Calculated properties

1. Tl5Te2Br (No. 140), neutral Tl-site vacancy (12-fold site), 32-atom host supercell, chemical potentials taken from the elemental phases: DFT (r2SCAN) (remark: doubtful: a label or description may not fit the structure that was computed) formation enthalpy 1.1 eV
2. SnAlAgSe4 (No. 74): hybrid DFT (HSE06) reflectivity at 589 nm 26.06 %, refractive index n (λ = 589 nm) 3.002, extinction coefficient κ (λ = 589 nm) 0.473, refractive index n (λ = 193 nm) 2.100, extinction coefficient κ (λ = 193 nm) 2.304